DFT results

| Formula | Symmetry | Method | Colour CIELAB (L*) | Colour CIELAB (a*) | Colour CIELAB (b*) | Colour CIELAB (C*) |
|---|---|---|---|---|---|---|
| LaNiIn5 | P4/mmm | r2SCAN | 85 | -2 | 2 | 2 |
| Mg2 Sr1 | Imma | r2SCAN | 90 | 1 | 5 | 5 |
| C1 La3 Te2 | C2/c | r2SCAN+rVV10 | 63 | 3 | 2 | 4 |
| Bi4 Ca1 In3 | C2/m | r2SCAN+rVV10 | 88 | 0.00 | 0.00 | 1 |
| In1 Sc1 Sn1 | P2_1/c | r2SCAN | 83 | 0.00 | 1 | 1 |
| Fe3 Pt1 | I4/mmm | r2SCAN | 82 | 2 | 2 | 3 |
| Au1 Ti1 Zn1 | P6_3/mmc | r2SCAN | 81 | 1 | 9 | 9 |
| Al1 Pd6 Y1 | P4/mmm | r2SCAN | 81 | -3 | 0.00 | 3 |
| As5 Ca1 La4 | Immm | r2SCAN+rVV10 | 59 | -1 | 1 | 1 |
| fcc Fe | Fm-3m | r2SCAN | 80 | -1 | 8 | 8 |
| Nb11 Ti1 | Cmmm | r2SCAN | 78 | 2 | -3 | 3 |
| La4CuGa3 | P4/mmm | r2SCAN | 84 | -5 | 4 | 6 |